Computed values

Q: What does r2SCAN on r2SCAN+rVV10 geometries give for a surface O atom (bonded to 2 La, and to Ti of the adsorbate; 0.1 Å below the adsorbate-free surface's top heavy atom) beside the adsorbed product of the step O-H* + Ti(NMe2)4 → O-Ti(NMe2)3* + HNMe2 on (0001) face of hexagonal-phase La2O3 after hydroxylation, with OH at an areal density of 10.0 nm⁻² (0.83 nm⁻² coverage) (remark: one of several forms of this termination; the surface is metastable, as it has a lower form; the product may have lower forms; a little less sure, as it converged slowly)?
A: The net Bader charge of the core-ionized oxygen atom, core-hole charge included is -0.77 e.

Q: What does B3LYP-D4/C-PCM give for the second transition state in the aqueous cleavage of the B-N bond of B(NH2)(OH)-NHB(NH2)2 (a cluster model of boron nitride) by water (3 further explicit waters, in pure water, associative path; at this point: 3 H transfers)?
A: The B–N(leaving group) distance is 1.490 Å and the imag. freq. (abs. value) is 1005 cm^-1.

Task: estimate the PBEsol on HSE06 geometries result for the (Hf_Al + H_i) complex in θ-aluminium oxide (space group C2/m, #12) (charge -1, spin 1/2, on the Al site with 6 O at a mean 1.93 Å, about Cs symmetry, nucleus: H with 2 Al at 1.77 Å and 1 Hf at 1.96 Å, part of the defect, 1.96 Å from the atom with the most spin).
Answer: ¹H isotropic hyperfine coupling constant -14.5 MHz, ¹H anisotropic hyperfine constant b (A∥ = a + 2b) 6.79 MHz and site spin magnetisation (Voronoi-cell integration) 0.097 electrons

Task: estimate the rev-vdW-DF2 result for Sc substituting for one Ni atom in the outermost layer of the ferromagnetic Ni(111) surface.
Answer: perpendicular height of scandium measured from the outermost atoms of the clean surface 0.57 Å, off-centre displacement of the scandium atom 0.57 Å, nearest-neighbor Sc–Ni distance 2.57 Å, partial charge on Sc from Bader analysis 1.37 e, change in slab magnetic moment -2.7 Bohr magnetons and largest atomic displacement in the host lattice 0.04 Å

Q: What does r2SCAN+rVV10 give for antipolar orthorhombic Pbca ZrO2 with cation fractions of 3.12% barium and 6.25% niobium (zero external stress, random alloy modelled by one Zr29Nb2BaO64 SQS)?
A: The effective coordination number of oxygen is 3.3 and the mean bond length of oxygen atoms is 2.140 Å.

Q: What does optB88-vdW on rev-vdW-DF2 geometries give for an ordered monolayer of the thiol C18H38S (R-SH → RS* + ½ H2, R = octadecyl) on bare TiC(100) (3.57 molecules per nm², 1 per cell) (remark: not checked against measurements; noisy by about 0.05 eV)?
A: The work function of the bare surface is 4.70 eV.

Task: estimate the r²SCAN result for P_i in titanium disilicide (TiSi2) (space group Fddd, #70) (energetically most favorable site, P dislodges Si and takes its place, 5 Ti and 9 Si around P, host Si moved off regular sites).
Answer: smallest ħω of the three localized P modes in a rigid host lattice 29 meV, P vibrational energy ħω (middle of three modes, frozen host lattice) 30 meV and highest P vibrational frequency ħω in the rigid-lattice approximation 39 meV

Q: What does PBEsol on HSE06 geometries give for the (W_Hf + H_i) complex in hafnium zirconate (HfZrO4) (space group Pc, #7) (polar orthorhombic phase, Hf and Zr in alternate (001) planes, charge 0, spin 1/2, about C1 symmetry, nucleus: Zr with 7 O at 2.04 to 2.26 Å, 3.49 Å from the atom with the most spin) (remark: hardly checked against measurements for such a metal; the isotropic part lacks core polarization)?
A: The ⁹¹Zr dipolar hyperfine term T (A∥ = a_iso + 2T) is 0.38 MHz.

Task: estimate the DD-PBE0 on HSE06 geometries result for the (Fe_Ga + Li_Ga) complex in wurtzite gallium(III) nitride (space group P6_3mc, #186) (charge +1, spin 3, about Cs symmetry, nucleus: Ga with 4 N at 1.93 to 1.96 Å, 3.2 Å from the atom with the most spin, mean of 2 alike, the lower in isotropic coupling's size of 2 such) (remark: may be spin-contaminated; the isotropic part lacks core polarization).
Answer: ⁶⁹Ga isotropic hyperfine coupling -10.1 MHz and Ga-69 dipolar hyperfine constant A_dip (A∥ = A_iso + 2A_dip) 1.07 MHz

Task: estimate the PBEsol result for the band of the rock of CH3 bonded to C (mixed with the twist of CH2 bonded to C and Ir; twist of CH2 bonded to C and Zn; the highest in wavenumber of 3 such; 2 modes per cell) at the reacting site before the step ZnEt* → Zn* + Et* (earlier: ZnEt2 dissociates at its bond to Et) on bare Ir(111) (1.0 nm² cell) (remark: not checked against measurements).
Answer: IR intensity per cell from the dynamic dipole normal to the surface 0.0 km/mol

Q: What does r²SCAN give for vacancy-mediated migration of ruthenium in dipalladium silicide (Pd2Si) (space group P-62m, #189) (on the Pd sublattice, in a pair with one Pd vacancy)?
A: The QTAIM charge of Ru in the ground-state configuration is -0.78 e, the local magnetic moment on Ru in the most stable configuration is 0 Bohr magnetons, the relaxation volume in the lowest-energy state is -6.3 Å3, the shortest Ru-Si distance in the lowest-energy state is 2.33 Å and the shortest Ru-Pd distance in the lowest-energy state is 2.85 Å.

Task: estimate the transition-state theory on RPBE//r2SCAN+rVV10 result for the reaction GeH3CH3(g) → GeH2CH3* + H* (dissociative adsorption) at facing atoms of two dimer rows (bare Si and bare Si) on clean Si(001)-(2×1) (2.36 nm² slab cell) (remark: r2SCAN+rVV10 missed its lab check on barriers; a state with two lone dangling bonds may have a lower, spin-polarized form; the saddle may be that of another motion).
Answer: base-10 logarithm of the per-site rate (s⁻¹, per free site) of barrier crossing from the gas at 1 Torr and 600 °C -0.3, base-10 logarithm of the per-site rate (s⁻¹, per free site) of barrier crossing from the gas at 1 Torr and 800 °C 0.1 and base-10 logarithm of the per-site rate (s⁻¹, per free site) of barrier crossing from the gas at 1 Torr and 1000 °C 0.4

Task: estimate the r²SCAN result for an additional O atom in a-Ni50Ta50 (single cell, most stable site, neighbours Ta 2.06, 2.10, 2.18, 2.20, 2.31 Å) (remark: a most stable site has a host atom moved to another place, and a lower one may have been missed; a learned potential made the glass).
Answer: oxygen vibrational wavenumber in the fixed host (lowest of three modes) 335 cm^-1, middle of the three O normal-mode frequencies in a rigid host 376 cm^-1 and oxygen vibrational wavenumber in the fixed host (highest of three modes) 577 cm^-1

Task: estimate the HSE06 result for C on Si's site in β-Si3N4 (space group P63/m) (net spin 1 μB at charge +1 and 0 μB at charge 0) (remark: such values missed their lab check).
Answer: E_rel (q = 0, from the q = +1 geometry) 1.67 eV

Q: What does RPBE//rev-vdW-DF2 give for TiF4 adsorbed on Al-terminated γ-TiAl(110) precovered with 8.8 H per nm² (simulation cell of 1.37 nm² in the surface plane) (remark: the same calculation in rev-vdW-DF2 missed its lab check on clean surfaces)?
A: The adsorption energy (negative values indicate binding) is -1.78 eV and the adsorption energy penalty vs. the clean surface (positive = weaker binding) is -0.29 eV.

Q: What does ωB97X-D3(BJ) give for the gas-phase silylation SnCl4 + Si2Cl6 → Sn(SiCl3)Cl3 + SiCl4?
A: The Sn-Si distance (new bond, first product) is 2.52 Å, the Mayer's bond order for the new tin-silicon bond in the first-listed product is 0.84, the Hirshfeld stockholder charge on the first product's tin atom is 0.42 e, the Si-Cl bond length in the second product (bond formed by the reaction) is 2.02 Å, the second-product Mayer bond order for the newly created Si–Cl bond is 1.25 and the partial atomic charge of silicon in the second product (Hirshfeld method) is 0.34 e.

Q: What does PBEsol on HSE06 geometries give for an O dangling bond (backed by one Si) with added OH (charge 0; 3.0 Å into the amorphous SiO2 from the interface; nearest its centre are O at 0.5 Å, H at 0.9 Å and O at 1.1 Å) in a stack of Si(001) with an overlayer of SiO2 (remark: atoms' shifts narrowly missed their lab check; one small model of the interface)?
A: The initial-state contribution to the defect-induced O 1s binding-energy shift of an atom 3.7 Å from the defect's center is 0.02 eV, the initial-state contribution to the defect-induced O 1s binding-energy shift of an atom 4.1 Å from the defect's center is -0.07 eV, the initial-state contribution to the defect-induced Si 2p binding-energy shift of an atom 4.4 Å from the defect's center is 0.06 eV, the initial-state contribution to the defect-induced O 1s binding-energy shift of an atom 4.4 Å from the defect's center is 0.03 eV, the initial-state contribution to the defect-induced O 1s binding-energy shift of an atom 4.5 Å from the defect's center is 0.04 eV and the initial-state contribution to the defect-induced Si 2p binding-energy shift of an atom 4.6 Å from the defect's center is 0.05 eV.

Task: estimate the r2SCAN+rVV10//rev-vdW-DF2 result for the reaction Mo(PhMe)2* → Mo(cyclo[C(CH2)CHCHCHCHCH])(PhMe)* + H* on Mo(110) precovered with 1.1 PhMe per nm² (1.75 nm² cell) (remark: the same calculation in rev-vdW-DF2 missed its lab check on clean surfaces' barriers; the barrier may be far too high, as the path may not begin at the reactant's lowest pose).
Answer: Ea from the adsorbed reactant 0.43 eV and TS energy shift, covered minus clean surface, gas-referenced 0.40 eV

Q: What does HSE06 at r2SCAN's lattice give for the (S_N + N_i) complex in wurtzite aluminium nitride (charge 0, Cs symmetry, local vibrational mode: the highest of 2, shared by the defect's S and N) (remark: may lie within the host's longitudinal optical band)?
A: The harmonic mode frequency ω (72-site supercell, Brillouin zone sampled at one point) is 958 cm^-1.

Task: estimate the HSE06 on r2SCAN geometries result for substitutional Si on the P site at the P core of a Lomer dislocation in gallium(III) phosphide (GaP) (space group F-43m, #216) (Burgers vector 1/2⟨110⟩, line along ⟨110⟩, glide plane (001), core structure: 5/7 ring, one defect per 15.4 Å of line) (remark: not checked against measurements; the crystal between the cell's cores is strongly sheared).
Answer: equilibrium charge state q at the dislocation core for EF = E_VBM + Eg/2 -1 e, lowest-formation-energy charge state in the bulk crystal, EF at midgap -1 e and bulk defect level (0/-1) above Ev 0.14 eV

Q: What does B3LYP-D4/C-PCM give for the second transition state in the aqueous cleavage of the Si-O bond of Si(OH)3-OH by water (6 further explicit waters, in pure water, associative path; at this point: 2 H transfers)?
A: The Si–O(leaving group) distance is 1.775 Å and the imag. freq. (abs. value) is 625 cm^-1.

Q: What does HSE06 give for interstitial In near the interface of amorphous HfO2 on amorphous In3GaZn2O8 (0.5 Å into the amorphous HfO2 from interface 1, bonded to 5 O at charge +3, bonded to 5 O + 1 Zn at charge +1) (remark: one site in one model; one charge is only metastable; includes a wider rearrangement of the stack; the defect moves or rebonds away from this site; not converged with the cell's size; this method missed its lab check; includes rebonding)?
A: The total mass-weighted displacement, +3/+1 is 36.7 amu^½ Å.

Task: estimate the CCSD(T)//ωB97X-D3(BJ) result for electron-impact cracking of TiCl4(NH3) gas to TiCl4⁺ + NH3 + 2e⁻ (remark: not checked against measurements; some of this molecule's thresholds have a large triples correction).
Answer: Eth (thermochemical, 0 K) 12.05 eV

Task: estimate the HSE06 on r2SCAN+rVV10 geometries result for an unsupported 5-cation-layer (001) slab cleaved from ferroelectric o-ZrO2 (Pca21) (bulk P ∥ c, clean slab, +/− faces set by P as cut) (remark: not checked against measurements; the film left that phase as it relaxed, and what it became depends on the search).
Answer: surface excess energy per unit area relative to the parent crystal, averaged over both sides 1.378 J/m^2, relative energy ΔE referenced to monoclinic P21/c bulk 521.9 meV per cation and E_vac(P+ face) − E_vac(P− face) -0.04 eV

Q: What does HSE06 on r2SCAN+rVV10 geometries give for a bilayer of PtSSe (S-Pt-Se from the bottom) on SnS2 in AbC AcB stacking (stacking sequence read from the bottom up, capital letters denote anions, lattice-matched by strain) (remark: not checked against measurements)?
A: The theoretical band gap Eg is 1.8 eV.

Q: What does ωB97X-D3(BJ) give for the reactant complex of the gas-phase protolysis Ta((CH3)3CN)(N(CH3)2)3 + CH3CH(CH3)OH → Ta(CH3CH(CH3)O)((CH3)3CN)(N(CH3)2)2 + HN(CH3)2 (calculated as a singlet)?
A: The length of the Ta–N bond that is cleaved in the reaction is 2.02 Å, the Mayer bond order of the reaction's scissile Ta–N bond is 0.99, the length of the H–O bond that is cleaved in the reaction is 0.97 Å, the Mayer bond order of the reaction's scissile H–O bond is 0.94, the r(Ta–O) for the bond made in the reaction is 3.93 Å and the MBO of the Ta–O bond that forms in the reaction is 0.00.

Task: estimate the HISS result for C adatom over second-layer C, dangling bond backed by three Si, near the nitrogen-treated SiO2 interface on polar 4H-SiC (0.5 Å into the amorphous SiO2 from interface 1, the Si face, (0001), of 4H-SiC against nitrided SiO2, total charge -1, reaction: C-H + H in a bond of the channel → bare C + H2) (remark: one path at one site in one model; the bonds that change differ from those named; a lower spin state wasn't relaxed; the same calculation in HSE06 missed its lab check).
Answer: energy of the initial state relative to the neutral dangling bond alone, H2 in the gas and an electron at the conduction edge of 4H-SiC -4.05 eV, energy of the transition state relative to the neutral dangling bond alone, H2 in the gas and an electron at the conduction edge of 4H-SiC 0.66 eV and energy of the final state relative to the neutral dangling bond alone, H2 in the gas and an electron at the conduction edge of 4H-SiC -0.17 eV

Task: estimate the r²SCAN result for the Cu(111)/Si-terminated 3C-SiC(111) coincidence interface containing F (1 solute per 0.72 nm², 13:9 surface unit cell match, twist angle 13.9°, SiC strain -1.4% and -1.4%) (remark: this method missed its lab check; an idealized interface, with no sites tried inside the SiC; the conductor would break within itself first).
Answer: Rice-Wang change in work of separation per solute atom, solute on the Cu fracture surface (negative if embrittling) -0.02 eV and segregation-induced change in ideal work of fracture per unit area, solute ending up on the Cu fracture surface 0.00 J/m^2

Task: estimate the ωB97M-V//ωB97X-D3(BJ) result for the homogeneous gas-phase protolytic reaction between GeCl2(OH)2 and H2O producing GeCl(OH)3 and HCl.
Answer: Eckart tunneling correction factor for the highest transition state at 100 °C 1, Eckart tunneling correction factor for the highest transition state at 200 °C 1, Eckart tunneling correction factor for the highest transition state at 300 °C 1 and Eckart tunneling correction factor for the highest transition state at 400 °C 1

Task: estimate the LAK on r2SCAN geometries result for an O atom (bonded to 1 In, 1 Ga and 2 Zn; to 1 Ga and 2 Zn without the defect; 2.81 Å from the defect) at interstitial H (charge -1; as H on metal; nearest metals Zn at 1.6 Å, Ga at 2.9 Å, In at 3.0 Å, Zn at 3.0 Å and In at 3.5 Å) in In-Ga-Zn oxide (amorphous, 2:1:2 metal atomic ratio) (remark: such values missed their lab check; a learned potential made the glass; usually not the lowest form at this charge).
Answer: ¹⁷O quadrupole coupling constant (C_Q) -2.41 MHz

Task: estimate the PBE0-D3(BJ) on r2SCAN+rVV10 geometries result for the reaction Hf-O + HBr → Hf-Br + H-O of one molecule with one Hf-O bond in non-crystalline Hf2Si2O5N2 (attack at the Hf of one HfO4N2 unit, 1.97 Å bond taken as typical, leaving O shared by 2 Hf with a bridging angle of 132°) (remark: a learned potential made the glass).
Answer: theoretical Γ-point band gap of the cell before the molecule is introduced 4.96 eV

Task: estimate the HSE06 ΔSCF on r2SCAN geometries result for an O atom (neighbours Ga at 1.94 Å (which has 4 O), Zn at 2.05 Å (4 O), In at 2.20 Å (6 O), In at 2.22 Å (5 O); 2.48 Å from the defect) at an O vacancy holding one H (charge -1; as H on metal; the missing O was bonded to 1 In and 2 Ga; nearest metals In at 1.8 Å, Ga at 1.8 Å, Ga at 2.4 Å, Zn at 2.8 Å and In at 2.9 Å) in In-Ga-Zn oxide (amorphous, 2:3:1 metal atomic ratio) (remark: not checked against measurements; a learned potential made the glass; metals trap two of the electrons, and in HSE06 such forms are almost never as stable as charge +1; without the cell's charged background, about 0.2 eV higher per unit of positive charge).
Answer: O 1s core-level binding energy shift relative to the O average in the defect-free film -0.69 eV